Task: estimate the HISS result for NiSe₄W [#13] (-0.75% [100] uniaxial strain).
Answer: calculated band gap 0.00 eV

Q: What does HSE06 give for BEuPd₃ [#221]?
A: The formation energy is -0.58 eV/atom.

Q: What does HSE06 give for Nb3W2Mo3 [Immm] (+1% biaxial strain in the (001) plane)?
A: The volume is 16.5 Å³/atom.

Task: estimate the rVV10 result for CTe2 [Pbcn] (at 1 GPa) (remark: doubtful: the gap is so narrow that the bands may be inverted).
Answer: electron effective mass 0.48 m_e